{"compound": "MnHf₃Sc₃TeSe", "space_group": "#174", "system": "NSP calculation", "method": "DFT-PBEsol", "lattice constant a [Å]": 7.571, "lattice constant c [Å]": 3.552, "density [g/cm³]": 8.775, "mean distance to the nearest neighbour [Å]": 2.722}
{"compound": "Au2AlGaO4", "space_group": "R-3m", "method": "r²SCAN+D3(BJ)-ATM", "hole mass (harmonic mean over directions) [m_e]": 0.400}
{"compound": "BeNa2GeO4", "space_group": "I-4", "method": "DFT-r2SCAN", "elastic constant C13 [GPa]": 72.99, "elastic constant C33 [GPa]": 90.08, "elastic constant C44 [GPa]": 70.03, "Poisson's ratio (Hill average)": 0.283, "longitudinal speed of sound in a polycrystal [km/s]": 6.537, "transverse speed of sound in a polycrystal [km/s]": 3.594}
{"compound": "coesite (SiO₂)", "method": "N12", "mean electron mass [m_e]": 0.51, "expt.": "SiO2 (amorphous): electron mass = 0.5 m_e (film, tunnelling effective mass, thermally grown thin oxide, Fowler-Nordheim tunnelling)"}
{"compound": "HfBaAsPO₈", "space_group": "#8", "system": "(100)-plane biaxial strain: +2.4%", "method": "DFT-HSE06", "computed band gap [eV]": 6.3}
{"compound": "In₄AgCu₂", "space_group": "#166", "method": "DFT-HSE06", "density of states within about 0.2 eV of the Fermi level [states/eV per atom]": 0.328}
{"compound": "Ga₄Co₂Fe", "space_group": "#139", "system": "(001)-plane biaxial strain: -2.4%", "method": "DFT-r2SCAN", "remark": "doubtful", "density of states within about 0.2 eV of the Fermi level [states/eV per atom]": 0.260, "spin polarisation near the Fermi level [%]": -36.24, "largest spin moment on one atom [μB]": 1.605}
{"compound": "Cu₃Cr", "space_group": "#139", "system": "keeping the CrAu₃ lattice", "method": "DFT-PBEsol", "density of states within about 0.4 eV of the Fermi level [states/eV per atom]": 0.420, "largest spin moment on one atom [μB]": 3.595, "magnetocrystalline anisotropy (positive for an easy axis) [meV/atom]": -0.015, "magnetocrystalline anisotropy per volume (positive for an easy axis) [MJ/m³]": -0.143, "orbital moment of the most magnetic element [μB]": -0.020}